First-principles data

formula  space group  system  theory  remark  maximum zone-center phonon frequency (no LO-TO splitting) [1/cm]
chalcopyrite CdSnAs₂  -  (100) plane strained biaxially by -1.5%, remaining dimensions unchanged  PET-OMat-S (machine-learned potential)  without LO-TO splitting  220
Ir₅Pt  No. 65  (001) plane strained biaxially by +2%, remaining dimensions unchanged  r²SCAN  without LO-TO splitting  179
SrCaIr₄Ge₄  No. 65  -  r²SCAN  without LO-TO splitting  261
MgHg2Te3  Imm2  at 4 GPa  PET-OMat-S (machine-learned potential)  without LO-TO splitting  279
Ru2CdAl3  Cmmm  -  GGA-PBEsol  without LO-TO splitting  356
IrSbP  P21/c  -  GGA-PBEsol  without LO-TO splitting  467
CaHOF  No. 160  -  GGA-PBEsol  without LO-TO splitting  3447
In₂GaAlSe₄  No. 5  -  LDA  without LO-TO splitting  364